Calculated properties

Compound  Space group  System  Functional  Remark  Result
SiO2  C2221  +4.5% uniaxial strain along [001], other dimensions held  r²SCAN+D3(BJ)  doubtful: the cell's symmetry or starting geometry may have kept it from a lower structure  E(ε) − E(0) 7.145 meV per atom; uniaxial stress (tension positive) 1.286 GPa
CdZnSeTe  No. 25  +1% biaxial strain in the (001) plane  GGA-PBEsol  -  E(ε) − E(0) 0.797 meV per atom; half-trace of the in-plane stress tensor (compression negative) 0.525 GPa
scheelite-type CaMoO4  I41/a  -2% biaxial strain in the (001) plane  GGA-PBEsol  -  E(ε) − E(0) 5.871 meV per atom; half-trace of the in-plane stress tensor (compression negative) -3.833 GPa
ZnZrF6  No. 148  -1.6% uniaxial strain along [0001]  GGA-PBEsol  -  E(ε) − E(0) 0.614 meV per atom; uniaxial stress (tension positive) -0.748 GPa